Simulation summary

Q: What does r2SCAN molecular dynamics give for one impact of a neutral 30 eV Ar atom on graphite(0001) (incident along the normal, aimed at a point 0.1 Å from the highest C atom, on a line that passes 0.10 Å from C at the top and 1.36 Å from C at the top, slab at 0 K) (remark: one trajectory, not a mean)?
A: The kinetic energy of the retained atoms at the end of the 170 fs run is 11.07 eV, the ΔPE at the last time step (170 fs) is 8.70 eV and the energy extracted by the damping forces emulating the rest of the solid over the whole 170 fs run is 4.45 eV.